When intermetallic LaGa2 in P6/mmm is calculated with r2SCAN meta-GGA, the density of states at the Fermi level is 0.429 states/eV per atom and the mean carrier speed at the Fermi energy is 5.448 10⁵ m/s.
We ran LAK on manganese tungsten antimonide (MnWSb2) in P-3m1 and found that its density of states at the Fermi level is 1.394 states/eV per atom and its largest atomic spin magnetic moment is 3.760 μB.
We ran DFT (PBE) on intermetallic HfNbNi2 in P4/mmm and found that its density of states at the Fermi level is 1.141 states/eV per atom and its mean carrier speed at the Fermi energy is 3.121 10⁵ m/s.
When SiC in P3m1 is calculated with r2SCAN meta-GGA, the density of states at the Fermi level is 0.211 states/eV per atom.
We ran r2SCAN meta-GGA on RePdAgIn in F-43m and found that its density of states at the Fermi level is 0.337 states/eV per atom, its mean carrier speed at the Fermi energy is 6.698 10⁵ m/s, its spin polarisation near the Fermi level is 27.57 % and its largest atomic spin magnetic moment is 2.081 μB.
We ran LDA (VWN) on TiNb in Pm-3m and found that its density of states at the Fermi level is 2.061 states/eV per atom.
We ran PBE+D3(BJ) on InNPTl in R3m (P = 6 GPa) and found that its density of states at the Fermi level is 0.186 states/eV per atom.
We ran DFT (PBE) on niobium molybdenum selenide (NbMoSe4) in P-6m2 (P = 6 GPa) and found that its density of states at the Fermi level is 0.436 states/eV per atom.
We ran DFT (PBE) on bismuth vanadium oxide (BiVO4) in P-4m2 (P = 5 GPa) and found that its density of states at the Fermi level is 0.236 states/eV per atom.
We ran r2SCAN meta-GGA on corundum-type O3Ti2 and found that its density of states at the Fermi level is 0.338 states/eV per atom.
We ran DFT (PBEsol) on Te in Pm-3m (-1.2% biaxial strain in the (001) plane) (remark: doubtful) and found that its density of states at the Fermi level is 0.532 states/eV per atom and its E_strained − E_unstrained is 4.097 meV/atom.
When barium germanide (BaGe) in Cmcm (+2% [001] uniaxial strain) is calculated with r2SCAN meta-GGA, the density of states at the Fermi level is 0.222 states/eV per atom.
We ran DFT (PBEsol) on W in Fm-3m and found that its density of states at the Fermi level is 1.331 states/eV per atom.
When bcc Ta is calculated with WC, the density of states at the Fermi level is 1.284 states/eV per atom and the mean carrier speed at the Fermi energy is 6.385 10⁵ m/s.
When aluminum antimonide (Al3Sb) in I4/mmm is calculated with r2SCAN meta-GGA, the density of states at the Fermi level is 0.459 states/eV per atom and the mean carrier speed at the Fermi energy is 12.42 10⁵ m/s.
We ran DFT (PBE) on intermetallic TiMoAl6 in P4/mmm (+2% strain along the [001] axis, no transverse cell relaxation) and found that its density of states at the Fermi level is 0.368 states/eV per atom, its E_strained − E_unstrained is 4.503 meV/atom and its axial stress under uniaxial loading (tensile positive) is 4.698 GPa.
When intermetallic Mn6IrPt in P-6m2 (+0.5% biaxial strain parallel to (0001)) is calculated with DFT (PBE), the density of states at the Fermi level is 0.787 states/eV per atom, the E_strained − E_unstrained is 1.046 meV/atom and the average in-plane stress (tensile positive) is 2.744 GPa.
When AsIZn2 in P-6m2 is calculated with revPBE, the density of states at the Fermi level is 0.188 states/eV per atom and the mean carrier speed at the Fermi energy is 4.951 10⁵ m/s.
When Ti2Se2STe in P3m1 (at 4 GPa) is calculated with r2SCAN+rVV10, the density of states at the Fermi level is 0.484 states/eV per atom.
When Pt in Fm-3m is calculated with DFT (PBEsol), the density of states at the Fermi level is 1.936 states/eV per atom, the mean carrier speed at the Fermi energy is 4.182 10⁵ m/s, the G_VRH is 68.70 GPa, the Hill Young's modulus E_H is 191.2 GPa and the elastic constant C44 is 81.07 GPa. Measurements on it find a shear modulus of 61 GPa (fcc), a Young's modulus of 165 GPa (298 K) and a C44 of 76.5 GPa (single crystal, 300 K).
When rock-salt AgF is calculated with WC+SOC, the density of states at the Fermi level is 0.260 states/eV per atom and the mean carrier speed at the Fermi energy is 1.385 10⁵ m/s.
When NaScBi2As2 in Pm (on the lattice of NaScBi2Sb2) is calculated with AM05 (remark: doubtful), the density of states at the Fermi level is 0.558 states/eV per atom.
We ran DFT (PBE) on hafnium molybdenum nitride (HfMoN2) in P-3m1 and found that its density of states at the Fermi level is 0.244 states/eV per atom and its mean carrier speed at the Fermi energy is 3.894 10⁵ m/s.
When rubidium mercury bismuth fluoride (Rb2HgBiF6) in Fm-3m is calculated with DFT (PBEsol), the density of states at the Fermi level is 0.330 states/eV per atom.